r²SCAN+SOC run on rubidium cyanate [Ima2, no. 46] finished: spin splitting of the valence band = 0.00 meV, energy separation of the spin-split conduction bands = 0.00 meV
r²SCAN+rVV10 run on C20H16N2 [P21, no. 4] finished: hole mass along the b-axis = 2.4 m₀, m_h at 2° to [100] = 28 m₀
r2SCAN meta-GGA run on RbMgInF6 [Imma, no. 74] finished: n(Rb 4p) per atom summed over filled states = 6.0, DOS-weighted average of E − E_VBM over occupied Rb 4p states = -7.49 eV, n(In 5s) per atom summed over filled states = 0.4, DOS-weighted average of E − E_VBM over occupied In 5s states = -4.45 eV, n(In 5p) per atom summed over filled states = 0.5, DOS-weighted average of E − E_VBM over occupied In 5p states = -2.72 eV
r²SCAN+rVV10 run on TcBr4 [P2/c] finished: calculated energy band gap = 1.33 eV